Q: What does r2SCAN+rVV10 give for a two-dimensional structure of HfPt2S3Se3 in Cm (1 ML) (remark: doubtful: it includes the strain energy of another functional's geometry)?
A: The formation energy is -0.75 eV per atom.

Task: estimate the rMS-RPBEl result for V3Te2Se4 in Cm (remark: doubtful: it includes the strain energy of another functional's geometry).
Answer: formation energy -0.52 eV per atom

Task: estimate the r²SCAN result for CaAu4Ag2 in I4/mmm.
Answer: formation energy -0.38 eV per atom

Q: What does r²SCAN give for YLuCu4O8 in I-4?
A: The formation energy is -1.93 eV per atom.